dissociation of SiOC(CF₃)(CHC(CF₃)(O))* into hfac* and Si* on Ir(211), hfac: hexafluoroacetylacetonate; RPBE//rev-vdW-DF2; activation energy from the adsorbed reactant: 0.94 eV
reaction Mo(HN(CH3)2)(N(CH3)2)2(NH)* → Mo(N(CH3)2)2(NH)* + HN(CH3)2* on Mo/N-terminated β-Mo2N(001); RPBE//rev-vdW-DF2 (remark: the barrier may be too low, as DFT didn't follow the whole path); activation energy from the adsorbed reactant: 0.50 eV
N₂O* → NO* + N* on ethylbenzene-precovered Ru(0001) (1.3 molecules/nm²), 1.59 nm² cell, PhEt: ethylbenzene; rev-vdW-DF2 (remark: this method missed its lab check on clean surfaces' barriers); activation energy from the adsorbed reactant: 0.12 eV; activation barrier for the back reaction starting from separately adsorbed products: 2.19 eV; transition-state energy referenced to the vapor-phase reactant: -1.33 eV
O-transfer step from adsorbed MoOCl₂ to the Mo(110) surface, MoOCl₂* → MoCl₂* + O*; optB88-vdW//rev-vdW-DF2 (remark: the same calculation in rev-vdW-DF2 missed its lab check; the saddle has no imaginary mode on a rigid slab); activation energy from the adsorbed reactant: 0.19 eV
the reaction CH2CHCCH2* → CH2CHCCH* + H* on Rh(211); optB88-vdW//rev-vdW-DF2 (remark: the same calculation in rev-vdW-DF2 missed its lab check); activation energy from the adsorbed reactant: 0.48 eV
CH₃C(ads) → CH₃(ads) + C(ads) on mixed-terminated (Al/Rh) RhAl(110); optB88-vdW//rev-vdW-DF2 (remark: the same calculation in rev-vdW-DF2 missed its lab check); activation energy from the adsorbed reactant: 1.92 eV
bond cleavage in SiF₂CH₃* yielding CH₃* and SiF₂* on a hexagonal MoSi₂(101̄1) surface terminated by Si atoms; r2SCAN+rVV10//rev-vdW-DF2 (remark: the same calculation in rev-vdW-DF2 missed its lab check); activation energy from the adsorbed reactant: 0.46 eV
the reaction Al(Cp)* → Al* + (Cp)* on Al-terminated γ-TiAl(110); optB88-vdW//rev-vdW-DF2 (remark: the same calculation in rev-vdW-DF2 missed its lab check); activation energy from the adsorbed reactant: 0.98 eV; transition-state energy referenced to the vapor-phase reactant: -0.98 eV